Calculated properties

BeAl2SiO6 (P21/c) / r²SCAN / calculated band gap 5.9 eV
Ir2SiS3 (Pc) / HSE / calculated band gap 0.3 eV
Pr$_3$Al$_3$V$_2$O$_{12}$ (Ia$\bar{3}$d) / HSE (remark: 4f levels left out) / calculated band gap 3.2 eV
Rb2KRh2I9 (P-3m1) / HSE / calculated band gap 1.6 eV
K$_6$Bi$_2$O (C2/m) / r2SCAN+rVV10 / calculated band gap 0.2 eV
Ba$_3$PtZrSe$_3$S$_3$ (Cc) / HSE / calculated band gap 2.4 eV
YAl3C3 (R3m) / HSE / calculated band gap 1.0 eV
Hf$_4$Au$_3$AlN$_2$ (P$\bar{3}$m1) / r²SCAN / calculated band gap 0.0 eV